DFT results

| Crystal | Case | Method | Remark | Quadrupole coupling C_Q of ¹⁷O [MHz] |
|---|---|---|---|---|
| InGaZnO4 (amorphous) | O atom (bonded to 2 In and 1 Zn; 2.97 Å from the defect) at an O vacancy (charge 0; the missing O was bonded to 1 Ga and 3 Zn; nearest metals Zn at 1.7 Å, Zn at 1.8 Å, Ga at 1.8 Å, Zn at 2.6 Å and In at 3.4 Å) | HSE06 on r2SCAN geometries | such values missed their lab check; a learned potential made the glass | 5.81 |